compound & symmetry & functional & C$_{33}$ [GPa] & C$_{44}$ [GPa] & Poisson's ratio (Voigt–Reuss–Hill average) & longitudinal sound speed in the polycrystalline material [km s⁻¹] & transverse elastic wave velocity in the polycrystal [km s⁻¹] & θ$_{D}$ from elastic constants [K] \\
\hline
tetragonal La$_{4}$Ni$_{6}$Rh$_{2}$SiGe$_{7}$ & I-42m & r2SCAN meta-GGA & 178.5 & 77.80 & 0.321 & 4.929 & 2.533 & 326.7 \\
hexagonal CsAcSe$_{2}$ & P6$_{3}$/mmc & HSE06 hybrid DFT & 49.24 & 14.74 & 0.267 & 3.072 & 1.731 & 169.4 \\